formula & symmetry & system & method & remark & defect formation enthalpy ΔH$_f$ [eV] \\
\hline
Zr$_3$RhGa$_5$ & P31m, #157 & neutral gallium vacancy defect (v$_{Ga}$) (9-fold site), 27-site supercell, all Δμ = 0 relative to the elemental phases & MACE-MPA-0 (machine-learned potential) & - & 1.60 \\
W$_3$MoSe$_3$Te$_5$ & Cm, #8 & neutral selenium vacancy defect (v$_{Se}$) (site 2 of 3), 24-site supercell, all Δμ = 0 relative to the elemental phases & optB86b-vdW & doubtful: it includes the strain energy of another functional's geometry & 3.31 \\
V$_3$GaC$_2$ & P6$_3$/mmc, #194 & neutral gallium vacancy defect (Va$_{Ga}$), 48-site supercell, all Δμ = 0 relative to the elemental phases & DFT-r2SCAN & - & 2.31 \\
Ti$_5$Pt$_3$Ni$_2$Ge$_5$ & C2, #5 & neutral titanium vacancy defect (v$_{Ti}$) (site 2 of 3), 30-site supercell, all Δμ = 0 relative to the elemental phases & DFT-PBEsol & - & 4.13 \\